Relaxed structures from a DFT study of an ordered monolayer of the phosphonic acid C12H11O3P (R-PO(OH)2 → RPO3H* + ½ H2, R = biphenyl-4-yl) on bare Ni(111)

They can include metastable forms, forms that only their symmetry keeps from distorting, and reference structures, such as a clean host or a free molecule. Many lattices were held, and may come from another functional. Learned potentials proposed many of the starting structures, and made any amorphous part.

A slab (12 C, 10 H, 24 Ni, 3 O and 1 P atoms, net moment 15.6 μB), relaxed in rev-vdW-DF2 with the first 12 atoms held:
50
Lattice="-1.2251 6.366 0 -4.9006 0 0 0 0 36" pbc="T T F"
Ni -4.901 1.415 1
Ni -2.45 1.415 1
Ni -3.675 3.537 1
Ni -1.225 3.537 1
Ni -4.901 5.659 1
Ni -2.45 5.659 1
Ni -3.675 0.707 3.001
Ni -1.225 0.707 3.001
Ni -4.901 2.829 3.001
Ni -2.45 2.829 3.001
Ni -3.675 4.951 3.001
Ni -1.225 4.951 3.001
Ni -3.689 2.107 5.024
Ni -1.222 2.109 5.014
Ni -2.451 4.234 4.989
Ni -4.902 4.255 5.033
Ni -6.112 6.364 5.046
Ni -3.683 6.351 5.02
Ni -2.454 1.41 6.978
Ni -3.659 3.523 6.987
Ni -1.233 3.532 6.987
Ni -2.44 5.623 6.961
Ni -4.916 1.423 7.1
Ni -4.871 5.624 7.176
O -0.3 1.379 9.016
O -4.738 5.766 9.162
P -4.649 0.212 9.843
H -3.056 5.75 9.867
O -2.145 5.581 10.256
H -3.754 2.859 10.468
C -3.909 0.877 11.332
C -3.494 2.219 11.317
H -2.383 3.764 12.302
C -3.56 0.06 12.418
C -2.728 2.729 12.362
H -5.105 5.379 12.449
C -2.356 1.916 13.447
C -2.799 0.58 13.461
H -3.79 6.307 14.318
C -1.519 2.451 14.544
H -2.356 4.443 14.468
H -0.467 0.594 14.874
C -1.622 3.793 14.951
C -0.594 1.626 15.208
C -0.831 4.288 15.988
C -4.698 2.122 16.238
H -5.841 5.328 16.306
C -4.815 3.456 16.636
H -3.963 1.472 16.721
H -4.188 3.846 17.441
